First-principles data

We ran ωB97M-V//r2SCAN+rVV10 on the reaction Hf* + 4 CH3OH(g) → Hf vacancy holding 4 H + Hf(OCH3)4(g) at a top Hf atom (originally bonded to 5 O) on pristine amorphous HfO₂ surface (simulation cell with a 1.19 nm² cross-section parallel to the surface) (remark: r2SCAN+rVV10 missed its lab check on which materials etch; one patch of a glass that a learned potential made) and found that its overall reaction energy per atom removed is -1.93 eV.

When GeCl4 adsorbed on a-Si₃N₄ slab terminated by NH₂ (4.3 nm⁻²) and NH (4.3 nm⁻²) (cell footprint 1.16 nm²) is calculated with r2SCAN+rVV10 (remark: includes a surface proton's move; one patch of a glass that a learned potential made; the slab has a lower form), the shortest distance from the molecule's Ge to the surface's N is 1.80 Å, the shortest distance from the molecule's Cl to the surface's H is 2.24 Å, the elongation of the molecule's most stretched Ge-Cl bond on adsorption is 14 % and the net Bader charge of the adsorbed molecule is -0.37 e.

We ran r2SCAN + Boltzmann transport with a constant mean free path on Re₂SbO₆ [C2/c, #15] (r2SCAN-optimized geometry with lattice parameters b < c < a) (remark: this method missed its lab check; so anisotropic that a polycrystal's value can lie far from the mean; numerically unsure, as it hardly conducts in one direction) and found that its apparent carrier density from the size of the mean Hall coefficient at 295 K is 0.887 ×10²² cm⁻³.

We ran r2SCAN+rVV10 on one Mg atom on free-standing monolayer 1T-PtSe2 with one Se vacancy in the upper face (where it lands from above) and found that its Bader charge of Mg is 1.55 e, its Hirshfeld moment of Mg is 0.05 μB, its net spin moment is 2 μB and its shortest Mg-Pt distance is 2.53 Å.

When randomly distributed Mo_Si substitutional defects in molybdenum disilicide (MoSi₂) [I4/mmm, #139] (defect-to-lattice-site ratio 3.2:100, corresponding to 5% of the silicon positions) is calculated with GGA-PBEsol, the shortest distance from Mo to the nearest Mo is 2.28 Å, the shortest distance from Mo to the nearest Si is 2.41 Å and the shortest distance from Si to the nearest Si is 2.50 Å.

We ran LDA on polar orthorhombic (Pca21) Hf₀.₅Zr₀.₅O₂ with B on 6.25% of the cation sites and compensating vacancies on 1.56% of the O sites (zero pressure, single Hf₁₅Zr₁₅B₂O₆₃ SQS realization, lowest switching path found with all atoms free to move independently, 32 f.u.) (remark: not checked against measurements) and found that its switching barrier is 69.8 meV per formula unit.

We ran rev-vdW-DF2 on one Ir atom filling a single Ti vacancy 1.8 Å beneath the Si-terminated (111) facet of TiSi₂ (C54) (cell edges a₀ < b₀ < c₀) (remark: this method missed its lab check on pure metals; the clean surface is partly reconstructed) and found that its substitution energy (Ir taken from solid Ir, Ti returned to solid Ti) is 0.84 eV and its segregation energy (from the like site 4.7 Å deep, negative if this site is favored) is -0.18 eV.

When F on O's site in amorphous In-Ga-Zn oxide (In:Ga:Zn = 5:1:3) (at an O site originally bonded to Zn at 1.99 Å, In at 2.08 Å, Zn at 2.12 Å, In at 2.19 Å) is calculated with HISS (remark: a learned potential made the glass; not checked against measurements; one site in one model; may include the glass's own relaxation), the transition level below conduction band (+1/-1) is -0.61 eV.

We ran HSE06 on r2SCAN geometries on an O atom (bonded to 3 Ga at 1.85 to 2.01 Å) in amorphous Ga-Zn oxide (Ga:Zn = 1:1) (defect-free, quenched sample 2) (remark: such values missed their lab check; a learned potential made the glass) and found that its quadrupole coupling C_Q of ¹⁷O is 6.18 MHz.

We ran HSE06-D3//r2SCAN+rVV10 on C2H6 adsorbed on bare β-Ga2O3(010) (coverage 0.73 per nm², intact) (remark: the surface is metastable, as it has a lower form) and found that its adsorption energy (negative if bound) is -0.57 eV.

We ran r2SCAN+rVV10 on Al₀.₇₅Sc₀.₂₅N (wurtzite), La content 8.33% of cation sites ((0001) film, +3% biaxial strain, one Al₃₂Sc₁₂La₄N₄₈ SQS, single-domain) (remark: not checked against measurements) and found that its elastic constant C11 is 242 GPa, its elastic constant C12 is 116 GPa, its elastic constant C13 is 118 GPa, its elastic constant C33 is 178 GPa and its elastic constant C44 is 97 GPa.

We ran HSE06 on r2SCAN geometries on a Zn atom (bonded to 4 O at 1.92 to 2.04 Å) in amorphous InGaZnO₄ with a low mass density of 5.53 g cm⁻³ (non-defective cell, melt-quench realization 7) (remark: such values missed their lab check; a learned potential made the glass) and found that its quadrupole coupling C_Q of ⁶⁷Zn is -9.0 MHz.

We ran PBE0-D3(BJ)//ωB97X-D3(BJ) on gaseous Re(OH)4⁻ (triplet, anion of: tetrahydroxorhenium) (remark: the singlet is spin-contaminated, so the true gap is probably about twice this; a ground state's spin is unsure) and found that its electronic energy of the singlet relative to the triplet is 0.26 eV.

When the coincidence interface of Ir(111) with bcc Ta(110) (6:5 lattice match, 19.5° rotation, strains of 0.8% and -1.3% in Ta) is calculated with r²SCAN (remark: an idealized interface), the shortest Ir-Ta distance across the interface is 2.51 Å.

We ran transition-state theory on optB88-vdW//r2SCAN+rVV10 on the reaction HfCp(NMe2)3 → Hf(C5H5)(NMe2)2* + NMe2* (HfCp(NMe2)3 = (cyclopentadienyl)tris(dimethylamido)hafnium) at a full inhibitor layer of trichloro(propyl)silane (bound by Si(nPr)Cl3 → SiC3H7Cl2* + Cl*; 2.0 per nm²) on bare Cu(111) slab (1.48 nm² periodic slab, gas held at 10 Pa) (remark: not checked against measurements; an unconfirmed saddle; the inhibitors move aside, over an unknown barrier; with estimated vibrations) and found that its log10 of the rate constant of the reaction from the adsorbed state in s⁻¹ (250 °C) is -4.5.

When a substitutional Pd dopant in germanium (Ge) (charge state 0, defect concentration 1×10²⁰ cm⁻³, T = 300 K, within the RTA) is calculated with PBEsol (partly with r2SCAN force constants) + T-matrix and Boltzmann transport (remark: the same calculation in r2SCAN missed its lab check; the change in the bonds probably reaches beyond the atoms calculated; rough, as its electronic state depends on the k-points; the host's gap nearly or wholly closes in this functional; rough, as an atom is too loosely held to be harmonic; the force constants are rough), the phonon frequency (below which 50% of the heat is carried) is 2.3 THz and the phonon mean free path (below which 50% of the heat is carried) is 52 nm.

We ran r2SCAN+rVV10 on the etch step (*Si)SiH2F + HCl(g) → *SiH + SiH2ClF(g) (HCl breaking the last Si-Si back bond) on Si(111), with one H on each top Si atom (1.15 nm² cell) and found that its length of the new Si-H bond in the product is 1.50 Å.

We ran r2SCAN-D4//PBE0-D3(BJ) on the gas-phase reaction InCl2(OH) → InCl(OH) + Cl (remark: not checked against measurements) and found that its bond dissociation enthalpy at 298 K is 355.6 kJ/mol.

When wurtzite AlN with Sc on 41.7% of the cation sites ((0001) film at +1% biaxial strain, one quasi-random Al28Sc20N48 cell, uniform polarization reversal through the layered hexagonal structure) is calculated with LDA, the spontaneous polarization (half the charge switched along c) is 82.5 μC/cm².

When a Cu interstitial in hexagonal lanthanum oxide is calculated with r²SCAN (remark: the spin is unsure; a lower state may be missing), the unpaired electrons (charge +3) is 0.0, the unpaired electrons (charge +2) is 1, the unpaired electrons (charge +1) is 0.0, the unpaired electrons (charge -1) is 0.0 and the local moment on the Cu atom (charge +2, in its PAW sphere) is 0.48 μB.

We ran harmonic transition-state theory on RPBE//rev-vdW-DF2 on the reaction Sc(Me-amd)2* + H* → Sc(Me-amd)* + HMe-amd* on Al/Sc-terminated Al3Sc(111) (HMe-amd: N,N'-dimethylacetamidine, Me-amd: N,N'-dimethylacetamidinate) and found that its log10 of the forward rate constant in s⁻¹ (200 °C, per site at unit coverages) is -11.9, its log10 of the forward rate constant in s⁻¹ (300 °C, per site at unit coverages) is -7.6, its log10 of the forward rate constant in s⁻¹ (400 °C, per site at unit coverages) is -4.6 and its log10 of the backward rate constant in s⁻¹ (300 °C, per site at unit coverages) is 6.6.

When HfCl4 adsorbed on a full inhibitor layer of butylphosphonic acid (bound by BuPO3H2 + OH* → PC4H10O3* + H2O; 3.4 per nm²), less one molecule per cell, on amorphous SiO2 with 4.1 OH per nm² (1.45 nm² cell) is calculated with optB88-vdW//r2SCAN+rVV10 (remark: not checked against measurements; one patch of a glass that a learned potential made; the slab has a lower form), the molecular adsorption energy (negative if bound) is -2.47 eV.

We ran LDA on r2SCAN+rVV10 geometries on a shorted capacitor of polar (Pca21) Hf0.5Zr0.5O2 (111) between Ru(0001) electrodes (6 cation planes thick, ordered alloy, hcp Ru strained to fit the film, abrupt single-domain model, polarization counted from cubic fluorite, with W in place of all the outermost cations and 1 O added for each outermost cation at its top interface, polarized away from the top interface) (remark: the same calculation in HSE06 missed its lab check; the film became distorted at an interface) and found that its electron barrier (interface that the polarization points away from) is 1.47 eV, its electron barrier (interface that the polarization points toward) is 1.66 eV, its hole barrier (interface that the polarization points away from) is 2.44 eV and its hole barrier (interface that the polarization points toward) is 2.25 eV.

We ran r2SCAN + spin-orbit coupling on Ca5Pt3 [I4/mcm] (r2SCAN structure) and found that its product ρλ of resistivity and mean free path (constant mean free path, along a) is 42.0 ×10⁻¹⁶ Ω m², its product ρλ of resistivity and mean free path (constant mean free path, along c) is 30.2 ×10⁻¹⁶ Ω m² and its product ρλ of resistivity and mean free path (constant mean free path, from the conductivity's mean over directions) is 37.2 ×10⁻¹⁶ Ω m².